Simulation summary

When Ag2PbPdBr8 (No. 10) is calculated with r2SCAN+rVV10, the Ag-site Vzz is 4.46 ×10²¹ V/m², the Ag quadrupolar asymmetry parameter ηQ is 0.43, the Pb-site Vzz is 18.1 ×10²¹ V/m² and the Pb quadrupolar asymmetry parameter ηQ is 0.77.
We ran r²SCAN on Ca7SnN6 (Ibam) and found that its electron effective mass is 0.32 m_e.
We ran r²SCAN on Cs3Au2 (Pnma) and found that its Cs–Au nearest-neighbor distance is 3.60 Å.
We ran r²SCAN on SrNi10P6 (No. 64) and found that its average volume of strontium atoms by Bader partitioning is 18.1 Å³, its average volume of nickel atoms by Bader partitioning is 10.9 Å³ and its average volume of phosphorus atoms by Bader partitioning is 15.6 Å³.
When BaAlGe (No. 187) is calculated with r²SCAN, the Ge 4p electron count per atom (filled states) is 3.5 and the normalized first moment of the occupied Ge 4p projected density of states about EF is -2.73 eV.
We ran r2SCAN+U on Ga2Cr4O9 (P-3c1) and found that its Ga-site Vzz is 1.29 ×10²¹ V/m², its Ga quadrupolar asymmetry parameter ηQ is 0.00, its absolute value of eQV_zz/h at the gallium nucleus is 5.32 MHz and its highest-frequency Ga NQR line is 2.66 MHz.
When Ba2ZnSi2O7 (C2/c) is calculated with r2SCAN + spin-orbit coupling, the magnitude of the valence-band spin splitting is 0.00 meV, the VB spin-splitting coefficient α is 0.00 eV Å, the SOC-induced conduction-band spin splitting is 0.00 meV and the conduction-band spin-splitting constant α is 0.00 eV Å.
When La3Mg2Ga (No. 65) is calculated with r²SCAN, the real part of the dielectric constant at a wavelength of 633 nm is -5.4 and the imaginary dielectric function ε2(633 nm) is 21.
When VOF2 (P1) is calculated with HSE, the theoretical bandgap is 2.72 eV.
When stibivanite (VSb2O5) (No. 15) is calculated with r2SCAN+U, the net magnetic moment μ is 0.00 Bohr magnetons per atom.
When Ca3Zn4Ge4 (No. 71) is calculated with r²SCAN, the unscreened Drude plasma energy is 2.42 eV, the lowest principal unscreened plasma frequency is 1.33 eV, the lowest plasmon excitation energy is 14.56 eV, the solar absorptance of an opaque sample is 48 %, the daylight transmission at 10 nm thickness is 14 % and the width of the hyperbolic region is 0.12 eV.
We ran HSE on SrLaAuO3 (No. 63) and found that its theoretical bandgap is 3.36 eV.
We ran r²SCAN on cubic RbCdF3 (No. 221) and found that its elastic shear modulus is 26.4 GPa, its elastic modulus is 69.9 GPa, its Poisson ratio (ν) is 0.32, its crystal density is 4.92 g cm⁻³, its B is 65.8 GPa and its universal anisotropy is 0.99. As measured, it has a shear modulus of 25.7 GPa (cubic perovskite, 298 K, Hill average of single-crystal elastic constants, ultrasonic pulse), a Poisson's ratio of 0.316 (cubic perovskite, 298 K, Hill average of single-crystal elastic constants, ultrasonic pulse), a density of 4.971 g/cm³ (perovskite (cubic), 298 K, X-ray) and a bulk modulus of 61.4 GPa (adiabatic).
When C10H17Cl4N3V (No. 2) is calculated with HSE, the largest unsigned sphere-projected magnetic moment among vanadium sites is 0.82 μB and the largest unsigned sphere-projected magnetic moment among nitrogen sites is 0.12 μB.
We ran r²SCAN on TaNiGe (No. 62) and found that its Ge 4p electron count per atom (filled states) is 3.2 and its normalized first moment of the occupied Ge 4p projected density of states about EF is -4.36 eV.
We ran r²SCAN on Mg2RuZn6 (No. 12) and found that its unscreened plasma frequency is 3.65 eV, its √⟨v_F²⟩ is 5.50 ×10⁵ m/s, its resistivity–mean free path product (ρλ) is 21.8 ×10⁻¹⁶ Ω m², its smallest intraband plasma frequency is 3.12 eV, its largest intraband plasma frequency is 4.52 eV and its best-axis ρλ is 15.1 ×10⁻¹⁶ Ω m².